| Crystal | System | Theory | Remark | ¹⁷O NMR quadrupolar coupling parameter C_Q [MHz] |
|---|---|---|---|---|
| amorphous InGaZnO₄ generated with a cooling rate of 270 K/ps | O atom (bonded to 3 In and 1 Zn; 3.01 Å from the defect) at an O vacancy holding two H (charge +2; as one H on metal and a hydroxyl; the missing O was bonded to 2 In, 1 Ga and 1 Zn; nearest metals Ga at 1.7 Å, Zn at 2.2 Å, In at 2.3 Å, In at 2.3 Å and In at 3.7 Å) | HSE06 on r2SCAN geometries | such values missed their lab check; a learned potential made the glass | 3.85 |
| amorphous In-Ga oxide (In:Ga = 3:1) | O atom (bonded to 2 In and 2 Ga; 3.39 Å from the defect) at interstitial H (charge +1; as a hydroxyl; nearest metals In at 2.5 Å, In at 2.7 Å, In at 2.7 Å, Ga at 2.8 Å and Ga at 2.9 Å) | LAK on r2SCAN geometries | such values missed their lab check; a learned potential made the glass; includes a lasting rearrangement of the glass | -3.14 |